| compound | system | method | remark | result |
|---|---|---|---|---|
| decomposition of surface-bound RhO(CH2CHCH2) to surface-bound Rh(CH2CHCH2) and oxygen adatom on Rh(100) | - | harmonic transition-state theory on r2SCAN+rVV10//rev-vdW-DF2 | the same calculation in rev-vdW-DF2 missed its lab check on barriers | log10 of the forward rate constant in s⁻¹ (200 °C) 10.8; log10 of the forward rate constant in s⁻¹ (300 °C) 11.3; log10 of the forward rate constant in s⁻¹ (400 °C) 11.6; log10 of the backward rate constant in s⁻¹ (300 °C, per site at unit coverages) 10.3 |
| cyclo[C(CF3)CHC(CF3)OSiHO]* → SiHOC(CF3)(CHC(CF3)(O))* over the (111)-oriented Ir surface | - | harmonic transition-state theory on r2SCAN+rVV10//rev-vdW-DF2 | the same calculation in rev-vdW-DF2 missed its lab check on barriers | log10 of the forward rate constant in s⁻¹ (200 °C) 5.1; log10 of the forward rate constant in s⁻¹ (300 °C) 6.4; log10 of the forward rate constant in s⁻¹ (400 °C) 7.4; log10 of the backward rate constant in s⁻¹ (300 °C) 10.4 |
| reaction Al(EtCp)Cl* → AlCl* + (EtCp)* on Al/Ru-terminated RuAl(110) | - | harmonic transition-state theory on rev-vdW-DF2 | this method missed its lab check on barriers; an adsorbate's ring lies on the surface, and has nearly left its metal | log10 of the forward rate constant in s⁻¹ (200 °C) 11.7; log10 of the forward rate constant in s⁻¹ (300 °C) 11.9; log10 of the forward rate constant in s⁻¹ (400 °C) 12.1 |
| reaction SiH3N(CH3)2* → N(CH3)2* + SiH3* on Si-terminated C54-TiSi2(111) precovered with 3.7 N(CH3)2 per nm² | lateral cell area: 1.36 nm² | harmonic transition-state theory on r2SCAN+rVV10//rev-vdW-DF2 | the same calculation in rev-vdW-DF2 missed its lab check on clean surfaces' barriers; an adsorbed state may be short-lived; it may split as it lands; the layer rearranges into a higher form than its reference, and a lower one may exist; the barrier may be far too high, as the top wasn't joined to the reactant; no saddle, as the path falls straight to the products; may be too fast, as any rise to the separated fragments isn't counted | log10 of the forward rate constant in s⁻¹ (200 °C) -2.3; log10 of the forward rate constant in s⁻¹ (300 °C) -0.2; log10 of the forward rate constant in s⁻¹ (400 °C) 1.2 |